{"compound": "HfZrO4", "space_group": "Pc", "system": "Sr on Hf's site next to interstitial H, polar orthorhombic phase, Hf and Zr in alternate (001) planes, charge 0, spin 1/2, about C1 symmetry", "method": "HSE", "remark": "this charge is never the stable one", "total hydrogen spin population [electrons]": 0.00, "total hafnium spin population [electrons]": -0.02, "total oxygen spin population [electrons]": 1.00, "total strontium spin population [electrons]": 0.02, "total zirconium spin population [electrons]": -0.01}